First-principles data

Formula  System  Functional  Remark  Result
amorphous Al2O3 surface with an OH density of 7.2 nm⁻²  reaction C8H17S* + H* → OctSH at a full inhibitor layer of 1-octanethiol (bound by OctSH + OH* → C8H17S* + H2O; 4.5 per nm²), 1.11 nm² periodic slab model  transition-state theory on ωB97M-V//r²SCAN+rVV10  r2SCAN+rVV10 missed its lab check on layers' densities and losses; one patch of a glass that a learned potential made; the saddle may be that of another motion; the slab has a lower form  forward Arrhenius activation energy at 250 °C 1.13 eV; common logarithm of the forward-reaction rate coefficient in s⁻¹ at 250 °C 2.8; log10 of the backward rate constant (s⁻¹) at 250 °C 8.8
bare Cu(111)  reaction C4H10N* → C4H9N + H* at a full inhibitor layer of butylamine (bound by BuNH2 → C4H10N* + ½ H2; 6.1 per nm²), 1.48 nm² cell  transition-state theory on r²SCAN+rVV10  this method missed its lab check on layers' densities and losses  forward Arrhenius activation energy at 250 °C 1.01 eV; log10 of the forward pre-exponential factor (in s⁻¹) at 250 °C 13.4; common logarithm of the forward-reaction rate coefficient in s⁻¹ at 250 °C 3.7; log10 of the backward rate constant (s⁻¹) at 250 °C 8.0; Arrhenius activation energy of the gaseous product's desorption step, 250 °C 0.82 eV; log10 of the pre-exponential of the product desorption step in s⁻¹ at 250 °C 18.1
amorphous HfO2 surface with an OH density of 6.7 nm⁻²  reaction C4H4N* + H* → pyrrole at a full inhibitor layer of pyrrole (bound by pyrrole + OH* → C4H4N* + H2O; 3.3 per nm²), 1.19 nm² periodic slab model  transition-state theory on ωB97M-V//r²SCAN+rVV10  r2SCAN+rVV10 missed its lab check on layers' densities and losses; one patch of a glass that a learned potential made  forward Arrhenius activation energy at 250 °C 0.61 eV; common logarithm of the forward-reaction rate coefficient in s⁻¹ at 250 °C 7.0; log10 of the backward rate constant (s⁻¹) at 250 °C 10.6; Arrhenius activation energy of the gaseous product's desorption step, 250 °C 0.67 eV; log10 k_des (k_des in s⁻¹) for the gaseous product at 250 °C 10.3
NH2/NH-terminated amorphous Si3N4 (4.3 NH2/nm², 4.3 NH/nm²)  reaction CH3O3S* + H* → MeSO3H at a full inhibitor layer of methanesulfonic acid (bound by MeSO3H + NH2* → CH3SO3* + NH3; 3.4 per nm²), 1.16 nm² periodic slab model  transition-state theory on r²SCAN+rVV10  this method missed its lab check on layers' densities and losses; a lower path may exist; its edge-sharing tetrahedra may be unusually reactive; one patch of a glass that a learned potential made; the slab has a lower form  forward Arrhenius activation energy at 250 °C 3.24 eV; log10 of the forward pre-exponential factor (in s⁻¹) at 250 °C 13.6; common logarithm of the forward-reaction rate coefficient in s⁻¹ at 250 °C -17.7; log10 of the backward rate constant (s⁻¹) at 250 °C 11.8